Simulation summary

the gas-phase abstraction Cu(P(CH3)3)(acac) + Cl → Cu(P(CH2)(CH3)2)(acac) + HCl, acac: acetylacetonate / r2SCAN-D4//ωB97X-D3(BJ) (remark: the same calculation in ωB97M-V missed its lab check on transition metals' reaction enthalpies) / ΔH_rxn at 298 K -40.4 kJ/mol
N on Si's site near the interface of pseudomorphic Si0.75Ge0.25 on Si(001), 0.3 Å from interface 1 on the Si side / r2SCAN meta-GGA (remark: one site in one model; shallow levels aren't counted) / equilibrium charge state with EF = E_VBM of Si0.75Ge0.25 0.00 e / charge state with the lowest formation energy for EF at the CBM of Si0.75Ge0.25 -1 e